Simulation summary

| Compound | Symmetry | Functional | Result |
|---|---|---|---|
| monoclinic Mg2CoZnCu2 | #12 | HISS | near-Fermi-level density of states (DOS, window half-width ≈ 0.4 eV) 0.285 states/eV per atom; Hill shear modulus 41.30 GPa; Young's modulus E in the Hill approximation 108.8 GPa; frequency of the highest optical mode at Γ in the computed cell 313.4 cm⁻¹; ΔE$_{mix}$ vs. R$\bar{3}$m Mg$_{2}$CoZn$_{3}$ and R$\bar{3}$m Mg$_{2}$CoCu$_{3}$ -43.74 meV per atom; ν (Hill average) 0.317 |
| EuPdZnAl$_{2}$ | Fmm2, #42 | DFT-r2SCAN | near-Fermi-level density of states (DOS, window half-width ≈ 0.4 eV) 1.494 states/eV per atom; spin polarization near the Fermi level 66.85 %; frequency of the highest optical mode at Γ in the computed cell 315.7 cm⁻¹; largest atomic spin magnetic moment 6.795 Bohr magnetons |
| AlSnSe$_{2}$ | I4/mcm, #140 | TM | near-Fermi-level density of states (DOS, window half-width ≈ 0.4 eV) 0.296 states/eV per atom |
| SrMnCoAs$_{2}$ | F222, #22 | DFT-HSE06 | near-Fermi-level density of states (DOS, window half-width ≈ 0.4 eV) 0.051 states/eV per atom; spin polarization near the Fermi level 11.90 %; largest atomic spin magnetic moment 4.320 Bohr magnetons |